Calculated properties

formula  symmetry  method  result  expt.
luzonite-type Ga3AlAs4  -  DFT-r2SCAN  thermal expansion contribution to the band gap temperature coefficient at 300 K -0.12 meV/K; implicit (lattice dilation) part of the zero-point bandgap correction -31 meV; thermal expansion (TE) correction to the static-lattice bandgap at 300 K -48 meV  -
Cd4Te3Se  No. 215  DFT-r2SCAN  (∂Eg/∂T)_V at 300 K -0.26 meV/K; band gap ZPR at fixed lattice parameters -37 meV; explicit electron-phonon contribution to the Eg shift at 300 K (zero-point plus thermal) -98 meV  -
Cd3ZnSe4  No. 215  DFT-r2SCAN  temperature coefficient of the band gap at 300 K -0.33 meV/K; band gap ZPR -62 meV; band gap renormalization at 300 K -134 meV; thermal shift of the energy gap on going from 0 to 300 K -72 meV; mean ε∞ 6.50  -
Ag2GaAlSe4  No. 82  DFT-r2SCAN  thermal expansion contribution to the band gap temperature coefficient at 300 K -0.08 meV/K; implicit (lattice dilation) part of the zero-point bandgap correction -15 meV; thermal expansion (TE) correction to the static-lattice bandgap at 300 K -29 meV  -
cadmium sulfide (CdS)  No. 186  DFT-r2SCAN  temperature coefficient of the band gap at 300 K -0.47 meV/K; band gap ZPR -98 meV; band gap renormalization at 300 K -199 meV; thermal shift of the energy gap on going from 0 to 300 K -101 meV; mean ε∞ 5.40  CdS (hexagonal, P63mc): electronic permittivity = 5.3 (298 K)
zinc hexafluorotitanate (ZnTiF6)  No. 148  DFT-r2SCAN  (∂Eg/∂T)_V at 300 K -1.76 meV/K; band gap ZPR at fixed lattice parameters -1274 meV; explicit electron-phonon contribution to the Eg shift at 300 K (zero-point plus thermal) -1565 meV  -
Y3GaO6  Cmc21  DFT-r2SCAN  temperature coefficient of the band gap at 300 K -0.91 meV/K; band gap ZPR -541 meV; band gap renormalization at 300 K -690 meV; thermal shift of the energy gap on going from 0 to 300 K -149 meV; mean ε∞ 3.80  -
Zn2TeSe  P-4m2  DFT-r2SCAN  (∂Eg/∂T)_V at 300 K -0.31 meV/K; band gap ZPR at fixed lattice parameters -45 meV; explicit electron-phonon contribution to the Eg shift at 300 K (zero-point plus thermal) -115 meV  -
chalcopyrite Ga2AsP  -  DFT-r2SCAN  temperature coefficient of the band gap at 300 K -0.43 meV/K; band gap ZPR -86 meV; band gap renormalization at 300 K -168 meV; thermal shift of the energy gap on going from 0 to 300 K -82 meV; mean ε∞ 10.30  -
Ga4AsP3  P-43m  DFT-r2SCAN  (∂Eg/∂T)_V at 300 K -0.35 meV/K; band gap ZPR at fixed lattice parameters -63 meV; explicit electron-phonon contribution to the Eg shift at 300 K (zero-point plus thermal) -134 meV  -
Sr3YIrO6  R-3c  DFT-r2SCAN  thermal expansion contribution to the band gap temperature coefficient at 300 K -0.06 meV/K; implicit (lattice dilation) part of the zero-point bandgap correction -12 meV; thermal expansion (TE) correction to the static-lattice bandgap at 300 K -24 meV  -
HZO (HfZrO4)  No. 65  DFT-r2SCAN  temperature coefficient of the band gap at 300 K -0.51 meV/K; band gap ZPR -537 meV; band gap renormalization at 300 K -608 meV; thermal shift of the energy gap on going from 0 to 300 K -71 meV; mean ε∞ 4.50  -